{"formula": "HCOOH* → COOH* + H* on EtCp-precovered Ru(10-15) (1.8 EtCp/nm²)", "case": "lateral cell area: 1.69 nm²", "xc": "RPBE//rev-vdW-DF2", "remark": "the clean surface was searched harder than the layer; the saddle is mainly another motion than the bond's breaking; the clean surface's cell may differ in width; the clean surface's value is doubtful", "TS energy shift, covered minus clean surface, gas-referenced [eV]": 0.11}
{"formula": "dissociation step H2(a) → 2 H(a) over Rh(211) with an acac surface density of 2.2 nm⁻²", "case": "1.78 nm² cell, acac: acetylacetonate", "xc": "optB88-vdW//rev-vdW-DF2", "remark": "the same calculation in rev-vdW-DF2 missed its lab check on clean surfaces' barriers; the clean surface's cell may differ in width", "TS energy shift, covered minus clean surface, gas-referenced [eV]": 0.40}
{"formula": "adsorbed CH3CH(CH3)OH → adsorbed CH3C(CH3)OH + adsorbed H on Ir(111) bearing 2.5 Me-amd ligands per nm²", "case": "1.61 nm² cell, Me-amd: N,N'-dimethylacetamidinate", "xc": "RPBE//rev-vdW-DF2", "remark": "it binds differently on the clean surface; the clean surface's cell may differ in width", "TS energy shift, covered minus clean surface, gas-referenced [eV]": 0.96}
{"formula": "N2O* → NO* + N* on EtCp-precovered Mo(110) (2.3 EtCp/nm²)", "case": "lateral cell area: 1.75 nm²", "xc": "rev-vdW-DF2", "remark": "this method missed its lab check on clean surfaces' barriers; the clean surface's cell may differ in width; the clean surface's value is doubtful", "TS energy shift, covered minus clean surface, gas-referenced [eV]": -0.21}